Calculated properties

Hf₂Zr₂TiN₅ (R3̄m), (0001)-plane biaxial strain: +1% by SevenNet-l3i5 (machine-learned potential) → strain energy 2.964 meV/atom, half-trace of the in-plane stress tensor (compression negative) 4.079 GPa
GeBiSbS4 (I-4m2) by GGA-PBEsol → volume per atom 23 Å³/atom
Ta₂Nb₃N₅ (C2/m), P = 16 GPa by r2SCAN+SOC → average DOS within approximately ±0.2 eV of the Fermi level 0.329 states/eV per atom
Ni₆MnO₈ (R3̄m), (0001)-plane biaxial strain: +1% by GGA-PBE → strain component in the direction normal to (0001) -1.041 %
Si₂CN₄ (Aea2), (001) plane strained biaxially by +3.6%, remaining dimensions unchanged by GGA-PBE (remark: doubtful) → hole effective mass (harmonic mean over directions) 1.868 m_0
HgSnS₃ (R3̄) by PBE+D3(BJ) → electron band mass 0.09 m_0
Pt₂Al₃ (P3̄m1) by r²SCAN (remark: without LO-TO splitting) → highest optical phonon frequency at Γ 360 cm⁻¹
Mn2PtPd5 (P4/mmm), +1.6% biaxial strain in the (110) plane, other dimensions held by GGA-PBEsol → mean nearest-neighbor separation 2.721 Å, minimum first-shell coordination distance d_min of Pt 2.721 Å, longest center-to-vertex distance in the Pt coordination polyhedron 2.765 Å
Zn₂SSe (P3m1), (0001)-plane biaxial strain: +0.8% by r²SCAN → volume per atom 21 Å³/atom
Ga2AlSbAs2 (Cm), +2% biaxial strain in the (001) plane, other dimensions held by PET-MAD-S 1.6 (machine-learned potential) → strain energy 8.456 meV/atom, half-trace of the in-plane stress tensor (compression negative) 2.626 GPa
Ge₂SSe, two-dimensional crystal, under an in-plane biaxial strain of +1.2% by HSE06@PBE → calculated direct gap E_g,dir 1.919 eV
Ga2AlN3 (Cm), +0.75% biaxial strain in the (001) plane by GGA-PBEsol → hole effective mass (harmonic mean over directions) 0.511 m_0, strain energy 1.322 meV/atom, half-trace of the in-plane stress tensor (compression negative) 2.649 GPa
gamma-CuTi-type TiAg, (001) plane strained biaxially by +1.5%, remaining dimensions unchanged by GGA-PBE → mean nearest-neighbor separation 2.882 Å, minimum first-shell coordination distance d_min of Ag 2.956 Å, longest center-to-vertex distance in the Ag coordination polyhedron 2.987 Å
Ru₂Co₂PtAl₅ (P4mm), -2.4% [001] uniaxial strain by GGA-PBE → magnetic moment 0.0 μB per atom
GeSi₃C₃Sn (P3m1), (0001)-plane biaxial strain: +1.5% by GGA-PBEsol → volume per atom 14 Å³/atom
FePt3Si4 (R3) by GGA-PBEsol → enthalpy of formation -0.5 eV per atom
Rb₂N₂O₃Se₂S (Pm), (001) plane strained biaxially by +1.6%, remaining dimensions unchanged by GGA-PBEsol → strain energy 0.299 meV/atom, half-trace of the in-plane stress tensor (compression negative) 0.293 GPa
LiLaHfZrO6 (I-4) by GGA-PBE → calculated band gap E_g 3.7 eV
LaYAl₂O₆ (P4/mmm) by SevenNet-0 (machine-learned potential) → bulk modulus B_0 193 GPa
villiaumite (sodium fluoride), (001)-plane biaxial strain: +1% by r²SCAN → strain energy 0.777 meV/atom, half-trace of the in-plane stress tensor (compression negative) 1.282 GPa
In₅P₃As₂ (R3m) by GGA-PBE → volume per atom 28 Å³/atom
Y2GaP3 (P-6m2), on the lattice of Sc2GaP3 by GGA-PBEsol → average DOS within approximately ±0.2 eV of the Fermi level 0.475 states/eV per atom
InLiO (P4222) by MACE-MPA-0 (machine-learned potential) (remark: without LO-TO splitting) → highest optical phonon frequency at Γ 784 cm⁻¹
HfVSe₂Te₂, two-dimensional crystal, cell parameters taken from HfTaSe₂Te₂ by GGA-PBE → average DOS within approximately ±0.2 eV of the Fermi level 0.491 states/eV per atom, spin polarisation of the electronic states near the Fermi level 68.51 %, largest local spin magnetic moment μ_spin 1.370 μB
MoVS4 (P-6m2) by GGA-PBE → average DOS within approximately ±0.2 eV of the Fermi level 0.238 states/eV per atom, spin polarisation of the electronic states near the Fermi level -45.93 %, largest local spin magnetic moment μ_spin 1.002 μB
B2 NiMn (Pm3̄m) by GGA-PBE → average DOS within approximately ±0.2 eV of the Fermi level 0.737 states/eV per atom, spin polarisation of the electronic states near the Fermi level -58.84 %, largest local spin magnetic moment μ_spin 3.512 μB
BaSrF4 (Fd-3m) by SevenNet-0+D3(BJ) (machine-learned potential) → bulk modulus B_0 61 GPa
Se₅Te (C2), (010) plane strained biaxially by +3%, remaining dimensions unchanged by DFT-LDA → strain energy 13.90 meV/atom, half-trace of the in-plane stress tensor (compression negative) 2.775 GPa
PtCuOSe (R3m) by PET-OMat-S (machine-learned potential) → volume per atom 15 Å³/atom
atokite (Pd₃Sn), +0.5% [111] uniaxial strain by MACE-MPA-0+D3(BJ) (machine-learned potential) → lowest zone-center optical phonon frequency (negative if imaginary) 115.5 cm⁻¹
TaNbN₂ (Pmmn), P = 5 GPa by GGA-PBE → a 3.081 Å, unit-cell parameter b 4.345 Å, c 6.359 Å, crystal density 11.78 g/cm^3, mean nearest-neighbor separation 2.188 Å, minimum first-shell coordination distance d_min of Nb 2.189 Å
PtNi₂ (P3̄m1) by MACE-MPA-0 (machine-learned potential) → volume per atom 13 Å³/atom